Simulation summary

1. Li<sub>5</sub>Au<sub>5</sub>Ge<sub>2</sub> [R-3m]: r²SCAN density of states at the Fermi energy 0.28 per eV per atom
2. Ti<sub>2</sub>FeCoIr<sub>2</sub>Ga<sub>2</sub> [P-4m2]: r²SCAN density of states at the Fermi energy 0.18 per eV per atom
3. Sc6AgGa2 [P42/mnm]: r²SCAN density of states at the Fermi energy 0.82 per eV per atom
4. Ti<sub>3</sub>Se<sub>2</sub> [I4/mmm]: r2SCAN+rVV10 density of states at the Fermi energy 0.39 per eV per atom
5. LaPdAu<sub>2</sub> [Pmmn]: r²SCAN density of states at the Fermi energy 0.34 per eV per atom
6. Ba<sub>2</sub>SrCu [Cmcm]: r2SCAN+rVV10 density of states at the Fermi energy 0.93 per eV per atom
7. AcPdSb [P63/mmc]: r2SCAN+rVV10 density of states at the Fermi energy 0.13 per eV per atom
8. V<sub>2</sub>Rh<sub>9</sub>Cu [P4/mmm]: r²SCAN density of states at the Fermi energy 0.83 per eV per atom
9. LaNi<sub>5</sub>Al<sub>7</sub> [Imm2]: r²SCAN density of states at the Fermi energy 0.35 per eV per atom
10. PdAu<sub>8</sub>Al<sub>2</sub> [C2/m]: r²SCAN density of states at the Fermi energy 0.29 per eV per atom
11. SrPt<sub>2</sub>In<sub>2</sub> [C2/m]: r²SCAN density of states at the Fermi energy 0.36 per eV per atom
12. Ti<sub>5</sub>IrGa<sub>2</sub> [I4/mmm]: r²SCAN density of states at the Fermi energy 0.52 per eV per atom
13. Ta2P [Pnnm]: r²SCAN density of states at the Fermi energy 0.39 per eV per atom
14. Ta<sub>4</sub>WMn [P4/mmm]: r²SCAN density of states at the Fermi energy 0.66 per eV per atom
15. NiHfON [P2<sub>1</sub>/m]: r²SCAN density of states at the Fermi energy 0.25 per eV per atom
16. Ti<sub>4</sub>MnRu<sub>5</sub> [P4/mmm]: r²SCAN density of states at the Fermi energy 0.35 per eV per atom
17. La<sub>2</sub>Pd<sub>4</sub>Ga<sub>5</sub> [Fmmm]: r²SCAN density of states at the Fermi energy 0.34 per eV per atom
18. TiRhPdSn [I-4m2]: r²SCAN density of states at the Fermi energy 0.28 per eV per atom
19. MgCo2Al9 [P6/mmm]: r²SCAN density of states at the Fermi energy 0.27 per eV per atom
20. Y<sub>5</sub>S<sub>4</sub> [R-3m]: r²SCAN density of states at the Fermi energy 0.52 per eV per atom
21. CaAgSi [Imm2]: r²SCAN density of states at the Fermi energy 0.26 per eV per atom
22. Ca<sub>5</sub>InAl<sub>5</sub> [P-6m2]: r²SCAN density of states at the Fermi energy 0.43 per eV per atom
23. Hf2As [Pnma]: r²SCAN density of states at the Fermi energy 0.50 per eV per atom
24. Sc<sub>3</sub>Si<sub>5</sub> [Fdd2]: r²SCAN density of states at the Fermi energy 0.34 per eV per atom